* TaLiNa2Se4 (space group P-42m): r2SCAN+rVV10 electrons per atom (filled shells, Ta 5d) 3.7, electrons per atom (filled shells, Se 4p) 4.8, band centre from the valence band top (filled shells, Se 4p) -1.27 eV
* AlRh2Y6 (space group Immm): r²SCAN elastic constant (C44) 34.3 GPa, elastic constant (C55) 28.0 GPa, elastic constant (C66) 26.2 GPa
* USc3K3S8 (space group R-3m): r2SCAN+rVV10 hole mass (in the ab plane) 12 m_e
* Ag9LaCa2 (space group R-3m): r²SCAN nearest neighbours (Ag–Ag) 2.82 Å, nearest neighbours (Ca–Ag) 3.28 Å, nearest neighbours (La–Ag) 3.28 Å